First-principles data

| Compound | Symmetry | Method | Result |
|---|---|---|---|
| Zr2HfWN4 | #12 | r²SCAN | near-Fermi-level density of states (DOS, window half-width ≈ 0.2 eV) 0.190 states/eV per atom |
| PdGa2F8 | C2/m | rev-vdW-DF2 | ΔE_f -2.00 eV per atom |